First-principles data

A two-dimensional crystal of rhombohedral dibismuth triselenide (3 layers) was studied in DFT-LDA, where its E_vac − E_CBM equals 5.3 eV. Al4P2AsSb (Pmm2) was studied in GFN1-xTB (tight binding), where its aggregate shear-wave velocity VS equals 2.870 km s⁻¹ and its ΘD (elastic) equals 340.5 K. the (11-20) NbTaC2 surface (P-6m2) (3.7 Å film) was studied in DFT (PBE), where its average DOS within approximately ±0.2 eV of the Fermi level equals 0.302 states/eV per atom. Within PBE+D3(BJ), GaInAl2N2As2 (Cmm2) is found to have an average DOS within approximately ±0.4 eV of the Fermi level of 0.232 states/eV per atom. Within DFT (PBEsol), the (11-20) wurtzite aluminum monophosphide surface (P63mc) (5.8 Å film) is found to have an average nearest-neighbor distance of 2.334 angstrom, a slab thickness between the outermost nuclei of 4.220 angstrom and a closest atom–atom distance of 2.308 angstrom. Within HSE06@PBE, the (110) zinc blende SiGe surface (4.0 Å film, hydrogen-capped) is found to have a computed energy gap of 2.9 eV. Experimentally, Si0.5Ge0.5 (alloy, amorphous) has an optical gap of 1.43 eV (film, hydrogenated a-Si,Ge:H, about 50 at.% Ge, magnetron sputtered, Tauc plot). Within r2SCAN meta-GGA, Ga2PSb (C2) is found to have a G_VRH of 43.48 GPa, a Young's modulus (Voigt–Reuss–Hill average) of 107.2 GPa, a VRH Poisson's ratio of 0.233, an isotropic aggregate VP of 5.003 km s⁻¹, an aggregate shear-wave velocity VS of 2.951 km s⁻¹ and a ΘD (elastic) of 336.1 K. Within r2SCAN meta-GGA, the (100) In3As2Sb surface (I-4m2) (6.6 Å film) is found to have an average nearest-neighbor distance of 2.680 angstrom, a slab thickness between the outermost nuclei of 5.186 angstrom and a closest atom–atom distance of 2.642 angstrom. GaSBr (Pmmn) was studied in PBE0@PBE, where its computed Eg (direct) equals 3.010 eV. A Hf atom occupying a Zn lattice site (Hf_{Zn}) in beta-brass (ZnCu) (Pm-3m) (1 in 16) was studied in WC (remark: doubtful: it includes the strain energy of another functional's geometry), where its energy of substitution equals 0.9 eV. A two-dimensional crystal of SnCuS2 (P4mm) (1 layer) was studied in rev-vdW-DF2 (remark: doubtful), where its cleavage energy equals 0.5 J m-2. Within DFT (PBE), Na2KCs (P4/mmm) is found to have an atomic volume of 63 A^3/atom. A neutral Sc vacancy in LaSc2S4I (P4/mmm) (32-atom cell, from the pure elements) was studied in r2SCAN+D3(BJ)-ATM (remark: doubtful: it includes the strain energy of another functional's geometry), where its E_f equals 8.3 eV. A Cd atom occupying a Ca lattice site (Cd_{Ca}) in CsCaCl3 (caesium calcium chloride) (Cmmm) (under -1.5% of biaxial strain in the (110) plane (on the ordered crystal's own axes), 1 in 6) was studied in PET-OMat-S (machine-learned potential), where its energy of substitution equals 4.0 eV. A two-dimensional crystal of Sn5CdO6 (Pmm2) (1 layer) was studied in PBE+D3(BJ) (remark: doubtful), where its E_vac − E_CBM equals 3.2 eV. Hf substituting for Nb in NbW2CN2 (P3m1) (1 in 4) was studied in DFT (PBE), where its average DOS within approximately ±0.4 eV of the Fermi level equals 0.241 states/eV per atom. Within DFT (PBE), NiCo2Rh (Pmm2) is found to have an enthalpy of formation of 0.0 eV atom⁻¹. WSeTe (P-3m1) was studied in rev-vdW-DF2, where its cell parameter a equals 3.418 angstrom, its c-axis lattice parameter equals 13.62 angstrom, its ρ_calc equals 9.410 g/cc, its average nearest-neighbor distance equals 2.616 angstrom and its average interlayer spacing equals 6.811 angstrom. the (100) WMoSi4 surface (Cmmm) (9.0 Å film) was studied in r2SCAN meta-GGA, where its average DOS within approximately ±0.2 eV of the Fermi level equals 0.405 states/eV per atom. The (111) surface of Mo (molybdenum) (7.2 Å film) was studied in DFT (PBEsol), where its surface formation energy equals 3.4 J m-2. Experiment gives Mo (bcc, Im-3m) a mean surface energy of 2.2 J/m². BaSrRuSnO6 (I-4) was studied in DFT-LDA, where its atomic volume equals 13 A^3/atom. A Ga atom occupying a B lattice site (Ga_{B}) in AlB2-type hafnium diboride (1 in 16) was studied in r2SCAN meta-GGA, where its average DOS within approximately ±0.4 eV of the Fermi level equals 0.100 states/eV per atom. the (100) CdMg2O3 surface (C2/m) (13.2 Å film) was studied in PET-MAD-S 1.6+D3(BJ) (machine-learned potential), where its surface formation energy equals 1.0 J m-2. 3R-tungsten(IV) sulfide was studied in HSE06@PBE, where its computed energy gap equals 1.3 eV. When it is measured, the optical gap is 2.07 eV (3R). Within MACE-MPA-0 (machine-learned potential), a neutral Si vacancy (V_{Si}) (site 2 of 4) in TiZrSi4 (Amm2) (30-atom cell, from the pure elements) is found to have an E_f of 1.2 eV. Within HSE06 hybrid DFT, the (110) surface of zircon-type LuVO4 (I41/amd) (10.0 Å film) is found to have a computed energy gap of 4.2 eV. Measurements on bulk LuVO4 (I41/amd) find a band gap of 3.8 eV (single crystal). the (001) rock salt hafnium(III) nitride surface (4.5 Å film) was studied in DFT (PBEsol), where its electron work function equals 2.7 eV. Experimentally, HfN (Fm-3m) has a work function of 3.7 eV. Neutral H at an interstitial site (H_{i}) in Al3InSc4N8 (C2/m) (48-atom cell, from the pure elements) was studied in revPBE (remark: doubtful: it includes the strain energy of another functional's geometry), where its E_f equals 1.7 eV. Within PET-OMat-S (machine-learned potential), CoVSi (F-43m) is found to have a lowest optical phonon frequency at Γ (imaginary shown as negative) of 295.8 1/cm. A S atom occupying a N lattice site (S_{N}) (next to 1 Cr and 3 Fe) in FeCrN2 (P3m1) (12.5% S) was studied in DFT (PBE), where its cell parameter a equals 3.109 angstrom, its c-axis lattice parameter equals 4.983 angstrom, its average distance from the dopant site to its 4 nearest neighbors equals 2.282 angstrom and its change in average atomic volume equals 3.299 %. Neutral antisite Hf on the Nb sublattice (Hf_{Nb}) (site 1 of 2) in Nb2ZrHf2S10 (P1) (30-atom cell) was studied in DFT (PBEsol), where its average DOS within approximately ±0.4 eV of the Fermi level equals 0.250 states/eV per atom. Within DFT (PBEsol), a neutral Y self-interstitial (Y_{i}) in TiYGe (P4/nmm) (24-atom cell) is found to have an average DOS within approximately ±0.4 eV of the Fermi level of 0.908 states/eV per atom.